Simulation summary

Compound	Space group	Case	Method	Remark	Result
interstitially incorporated Mo in amorphous TeO2	-	defect charge 0, energetically preferred site of each cell, arithmetic mean over cells	DD-PBE0 on r²SCAN geometries	not checked against measurements; a learned potential made the glass	solution energy relative to a free Mo atom -6.74 eV
nickel silicide NiSi	Pnma	interstitial chromium atom (Cr_i)	optB86b-vdW on r²SCAN geometries	not checked against measurements; it pushes an atom of Ni off its site	Cr defect formation energy (reference: elemental bulk Cr) 1.80 eV